DFT results

CoNi3GeSi3 (Pm) (+2% biaxial strain in the (010) plane) was studied in MACE-MPA-0 (machine-learned potential), where its mean atomic volume equals 12 Å^3/atom.

ordered Sn₀.₅Ge₀.₅Si₂N₄ (Pm) was studied in GGA-PBE, where its mean atomic volume equals 12 Å^3/atom.